{"formula": "HgSnSTe", "sg": "P4/mmm, #123", "xc": "PET-MAD-S 1.6 (machine-learned potential)", "B0 [GPa]": 51}
{"formula": "Ta2Mo5", "sg": "C2/m", "xc": "PET-OMAD-S (machine-learned potential)", "B0 [GPa]": 238}
{"formula": "MoPdTe4", "sg": "P21/c", "xc": "DFT-PBEsol", "B0 [GPa]": 97}
{"formula": "TiCo4Pt", "sg": "F-43m, #216", "xc": "DFT-PBEsol", "B0 [GPa]": 229}